Computed values

Formula, Symmetry, Method, Energy of formation [eV per atom]
TiSnNbS6, P3m1, PBE+D3(BJ), -1.0